Simulation summary

## HfMoO₅ [Pm], -4.5% uniaxial strain along [100]
PET-MAD-S 1.6+D3(BJ) (machine-learned potential) results
energy relative to the unstrained cell: 11.93 meV/atom
uniaxial stress, positive in tension: -6.342 GPa

## vacancy-ordered double perovskite Cs₂SnCl₆, +0.8% uniaxial strain along [001]
GGA-PBEsol results
energy relative to the unstrained cell: 0.038 meV/atom
uniaxial stress, positive in tension: 0.098 GPa

## TaAl₅ [R3̄c], +1.5% uniaxial strain along [0001]
GGA-PBE results
remark: doubtful
energy relative to the unstrained cell: 2.817 meV/atom

## perovskite-type Mn4C [Pm-3m], -1% biaxial strain in the (111) plane
SevenNet-l3i5 (machine-learned potential) results
energy relative to the unstrained cell: 0.938 meV/atom
mean in-plane stress, positive in tension: -1.438 GPa

## InAlN₂ [P3m1], -2% biaxial strain in the (11-20) plane
PET-OMat-S (machine-learned potential) results
energy relative to the unstrained cell: 10.05 meV/atom
mean in-plane stress, positive in tension: -6.013 GPa

## MoSTe [R3m], -2.4% biaxial strain in the (0001) plane
r2SCAN+D3(BJ) results
energy relative to the unstrained cell: 17.27 meV/atom
mean in-plane stress, positive in tension: -5.490 GPa

## AlBN₂ [P3m1], -2% uniaxial strain along [11-20]
PET-MAD-S 1.6 (machine-learned potential) results
energy relative to the unstrained cell: 3.779 meV/atom
uniaxial stress, positive in tension: -7.320 GPa

## Ag₂ZnSnTe₄ [I4̄2m], -1.5% uniaxial strain along [001]
GGA-PBEsol results
energy relative to the unstrained cell: 0.636 meV/atom
uniaxial stress, positive in tension: -0.404 GPa

## anatase TiO2 [I41/amd], +1.5% biaxial strain in the (001) plane, other dimensions held
Buckingham (force field) results
energy relative to the unstrained cell: 7.914 meV/atom
mean in-plane stress, positive in tension: 7.116 GPa

## Pb₂ZrHfO₆ [Pmm2], +1.6% uniaxial strain along [001]
CHGNet 0.3.0 (machine-learned potential) results
energy relative to the unstrained cell: 0.780 meV/atom
uniaxial stress, positive in tension: 0.934 GPa

## Al₂O₃ [R3̄], +0.8% biaxial strain in the (0001) plane
PET-OMat-S+D3(BJ) (machine-learned potential) results
energy relative to the unstrained cell: 1.915 meV/atom
mean in-plane stress, positive in tension: 4.194 GPa

## Ba₂BiTaO₆ [Pmm2], +4.5% biaxial strain in the (100) plane, other dimensions held
PET-OMAD-S (machine-learned potential) results
energy relative to the unstrained cell: 25.53 meV/atom
mean in-plane stress, positive in tension: 4.730 GPa

## Ti₃GeO₈ [P3m1], +1% biaxial strain in the (11-20) plane
GGA-PBEsol results
energy relative to the unstrained cell: 1.298 meV/atom
mean in-plane stress, positive in tension: 0.993 GPa

## ZrMoGeSi3 [Amm2], -2.25% uniaxial strain along [100], other dimensions held
PET-OMAD-S (machine-learned potential) results
energy relative to the unstrained cell: 6.945 meV/atom
uniaxial stress, positive in tension: -6.723 GPa

## In₆P₃As₂Sb [P3m1], -1.5% biaxial strain in the (0001) plane, other dimensions held
MACE-MPA-0+D3(BJ) (machine-learned potential) results
energy relative to the unstrained cell: 5.798 meV/atom
mean in-plane stress, positive in tension: -2.277 GPa

## Si2CGe [P3m1], +1.6% uniaxial strain along [11-20]
GGA-PBEsol results
remark: doubtful
energy relative to the unstrained cell: 0.922 meV/atom